Computed values

[r²SCAN] amorphous Ga2O3, Ga atom (bonded to 5 O; 3.83 Å from the defect) at an O vacancy holding one H (charge -1; as H on metal; the missing O was bonded to 3 Ga; nearest metals Ga at 1.6 Å, Ga at 1.6 Å, Ga at 2.1 Å, Ga at 3.3 Å and Ga at 3.4 Å) (remark: such values missed their lab check; a learned potential made the glass; metals trap two of the electrons, and in HSE06 such forms are almost never as stable as charge +1): ⁷¹Ga quadrupolar coupling constant C_Q = -15.2 MHz, η_Q = 0.62
[r²SCAN] a-InGaZnO4 at a low density of 5.53 g/cm³, Ga atom (with a share of the trapped electrons; neighbours O at 1.84, 1.90 and 1.93 Å; nearest metal Zn at 2.34 Å; 1.7 Å from the defect) at an O vacancy (charge 0; the missing O was bonded to 2 Ga and 3 Zn; nearest metals Zn at 1.7 Å, Ga at 1.7 Å, Ga at 2.3 Å, Zn at 2.4 Å and Zn at 2.5 Å) (remark: such values missed their lab check; a learned potential made the glass): ⁷¹Ga quadrupolar coupling constant C_Q = -10.3 MHz, η_Q = 0.69
[LAK on r2SCAN geometries] amorphous mixed oxide of indium, gallium and zinc in the atomic proportions 1:3:2, Ga atom (bonded to 4 O; 3.91 Å from the defect) at an O vacancy (charge 0; the missing O was bonded to 1 In, 1 Ga and 1 Zn; nearest metals Zn at 1.7 Å, In at 2.0 Å, Ga at 2.6 Å, Zn at 3.2 Å and Ga at 3.6 Å) (remark: such values missed their lab check; a learned potential made the glass; the sign means little, as η is near 1): ⁷¹Ga quadrupolar coupling constant C_Q = -11.3 MHz
[LAK on r2SCAN geometries] amorphous mixed oxide of indium, gallium and zinc in the atomic proportions 4:1:1, Ga atom (bonded to 4 O; to 5 O without the defect; 2.85 Å from the defect) at an O vacancy (charge 0; the missing O was bonded to 2 In and 1 Ga; nearest metals In at 1.6 Å, In at 1.8 Å, Ga at 2.8 Å, In at 3.2 Å and In at 3.9 Å) (remark: such values missed their lab check; a learned potential made the glass; includes a lasting rearrangement of the glass): ⁷¹Ga quadrupolar coupling constant C_Q = 26.2 MHz
[r²SCAN] amorphous In-Ga oxide (In:Ga = 1:1), Ga atom (bonded to 4 O at 1.83 to 1.88 Å) (the lower in coupling of 2 such), defect-free, quenched sample 4 (remark: such values missed their lab check; a learned potential made the glass): ⁷¹Ga quadrupolar coupling constant C_Q = -12.1 MHz, η_Q = 0.41
[r²SCAN] amorphous mixed oxide of indium, gallium and zinc in the atomic proportions 1:1:2, Ga atom (bonded to 4 O; 3.95 Å from the defect) at an O vacancy (charge +2; the missing O was bonded to 2 Ga and 1 Zn; nearest metals Zn at 1.9 Å, Ga at 2.2 Å, Zn at 2.5 Å, Zn at 2.6 Å and Ga at 2.9 Å) (remark: such values missed their lab check; a learned potential made the glass; includes a lasting rearrangement of the glass): ⁷¹Ga quadrupolar coupling constant C_Q = -9.7 MHz, η_Q = 0.50
[LAK on r2SCAN geometries] amorphous Ga-Zn-O with Ga:Zn = 5:1, Ga atom (bonded to 5 O; to 4 O without the defect; 2.41 Å from the defect) at interstitial H (charge -1; as a hydroxyl; nearest metals Ga at 2.3 Å, Ga at 2.4 Å, Ga at 2.4 Å, Ga at 2.9 Å and Ga at 3.0 Å) (remark: such values missed their lab check; a learned potential made the glass; metals trap two of the electrons, and in HSE06 such forms are almost never as stable as charge +1): ⁷¹Ga quadrupolar coupling constant C_Q = 9.2 MHz
[HSE06 on r2SCAN geometries] amorphous Ga-Zn-O with Ga:Zn = 2:1, Ga atom (bonded to 4 O at 1.85 to 1.87 Å), defect-free, quenched sample 2 (remark: such values missed their lab check; a learned potential made the glass): ⁷¹Ga quadrupolar coupling constant C_Q = 13.2 MHz
[LAK on r2SCAN geometries] amorphous mixed oxide of indium, gallium and zinc in the atomic proportions 3:1:1, Ga atom (bonded to 4 O; 3.43 Å from the defect) at an O vacancy (charge 0; the missing O was bonded to 2 In and 1 Zn; nearest metals In at 2.0 Å, Zn at 2.1 Å, In at 2.6 Å, In at 2.7 Å and Ga at 3.4 Å) (remark: such values missed their lab check; a learned potential made the glass; it may ionize in a larger cell): ⁷¹Ga quadrupolar coupling constant C_Q = 24.8 MHz
[r²SCAN] amorphous Ga-Zn-O with Ga:Zn = 1:2, Ga atom (bonded to 5 O; 3.86 Å from the defect) at interstitial H (charge +1; as a hydroxyl; nearest metals Ga at 2.4 Å, Zn at 2.5 Å, Zn at 2.6 Å, Ga at 2.8 Å and Zn at 3.1 Å) (remark: such values missed their lab check; a learned potential made the glass): ⁷¹Ga quadrupolar coupling constant C_Q = -11.3 MHz, η_Q = 0.39
[HSE06 on r2SCAN geometries] amorphous mixed oxide of indium, gallium and zinc in the atomic proportions 1:1:4, Ga atom (neighbours O at 1.81, 1.87 and 1.89 Å; H at 1.53 Å; nearest metal Ga at 3.04 Å; 1.53 Å from the defect) at interstitial H (charge -1; as H on metal; nearest metals Ga at 1.5 Å, In at 2.3 Å, Zn at 2.5 Å, Zn at 2.5 Å and Zn at 3.1 Å) (remark: such values missed their lab check; a learned potential made the glass; usually not the lowest form at this charge; includes a lasting rearrangement of the glass): ⁷¹Ga quadrupolar coupling constant C_Q = -20.9 MHz, η_Q = 0.25
[LAK on r2SCAN geometries] amorphous mixed oxide of indium, gallium and zinc in the atomic proportions 2:1:1, Ga atom (bonded to 4 O; 2.76 Å from the defect) at an O vacancy (charge 0; the missing O was bonded to 2 Ga and 1 Zn; nearest metals Ga at 1.4 Å, Ga at 1.5 Å, Zn at 2.1 Å, Ga at 2.8 Å and Ga at 3.7 Å) (remark: such values missed their lab check; a learned potential made the glass): ⁷¹Ga quadrupolar coupling constant C_Q = 15.5 MHz
[r2SCAN with semicore states] amorphous In-Ga-O with In:Ga = 3:1, Ga atom (bonded to 5 O at 1.84 to 2.13 Å), defect-free, quenched sample 2 (remark: such values missed their lab check; a learned potential made the glass): ⁷¹Ga quadrupolar coupling constant C_Q = -15.6 MHz
[HSE06 on r2SCAN geometries] amorphous mixed oxide of indium, gallium and zinc in the atomic proportions 2:3:1, Ga atom (bonded to 4 O; 3.59 Å from the defect) at interstitial H (charge -1; as H on metal; nearest metals Ga at 1.6 Å, In at 2.2 Å, Ga at 3.0 Å, Zn at 3.0 Å and Ga at 3.3 Å) (remark: such values missed their lab check; a learned potential made the glass; usually not the lowest form at this charge; includes a lasting rearrangement of the glass): ⁷¹Ga quadrupolar coupling constant C_Q = -7.9 MHz
[r²SCAN] amorphous In-Ga-Zn oxide (In:Ga:Zn = 1:4:1), Ga atom (bonded to 4 O; 3.77 Å from the defect) at an O vacancy holding one H (charge +1; as H on metal; the missing O was bonded to 1 In and 2 Ga; nearest metals Ga at 1.9 Å, In at 2.5 Å, Ga at 2.9 Å, Ga at 2.9 Å and Ga at 3.3 Å) (remark: such values missed their lab check; a learned potential made the glass; the sign means little, as η is near 1): ⁷¹Ga quadrupolar coupling constant C_Q = -16.1 MHz, η_Q = 0.94
[HSE06 on r2SCAN geometries] amorphous mixed oxide of indium, gallium and zinc in the atomic proportions 1:2:1, Ga atom (with a share of the trapped electrons; neighbours O at 1.88, 2.01 and 2.04 Å; nearest metal Ga at 2.52 Å; 1.55 Å from the defect) at an O vacancy (charge 0; the missing O was bonded to 3 Ga; nearest metals Ga at 1.5 Å, Ga at 1.7 Å, Ga at 2.6 Å, Ga at 3.4 Å and Zn at 3.4 Å) (remark: such values missed their lab check; a learned potential made the glass): ⁷¹Ga quadrupolar coupling constant C_Q = 25.2 MHz, η_Q = 0.77
[HSE06 on r2SCAN geometries] amorphous mixed oxide of indium, gallium and zinc in the atomic proportions 3:1:2, Ga atom (bonded to 4 O; 3.82 Å from the defect) at an O vacancy (charge 0; the missing O was bonded to 1 In and 3 Zn; nearest metals In at 1.7 Å, Zn at 2.0 Å, Zn at 2.3 Å, Zn at 2.5 Å and Zn at 3.4 Å) (remark: such values missed their lab check; a learned potential made the glass; it may ionize in a larger cell): ⁷¹Ga quadrupolar coupling constant C_Q = 16.1 MHz